{"formula": "HfO2(-111) (monoclinic, hydroxylated, 2.3 terminal OH nm⁻² + 2.3 bridging OH nm⁻²)", "case": "Hf atom (in C13H17HfO; bonded to O and 10 C, and to O of the surface) of the adsorbed product of the step O-H* + Hf(MeCp)2Me(OMe) → O-Hf(MeCp)2(OMe)* + CH4, coverage 0.76 × 10¹⁴ cm⁻²", "xc": "HSE06 ΔSCF on r2SCAN+rVV10 geometries", "remark": "not checked against measurements; the product may have lower forms; less sure for a transition metal in a compound", "core-level Hf 4f7/2 binding-energy shift (relative to Hf bonded to O and 11 C in gaseous Hf(MeCp)2Me(OMe)) [eV]": 0.64}